Calculated properties

Crystal & Space group & Case & Theory & Remark & Result \\
\hline
SrB2MnO6 & R-3 & up-up-down spin configuration & DFT-PBEsol & - & calculated bandgap 1.84 eV \\
CaTi2O5 & P-1 & - & DFT-PBEsol & doubtful & orientationally averaged effective hole mass (harmonic average) 4.482 m₀ \\
CrRuIrGa & R3m & uniaxial strain ε = -1% along [1-100] & PBEsol+DMFT & - & maximum long-time d-shell magnetic moment in the paramagnetic phase 2.462 Bohr magnetons; maximum instantaneous local moment of a d shell 2.882 Bohr magnetons \\
MgHf2B6 & P6/mmm & on the lattice of MgNb2B6 & vdW-DF-cx & - & N(E) within ~0.2 eV of E_F 0.149 states/eV per atom \\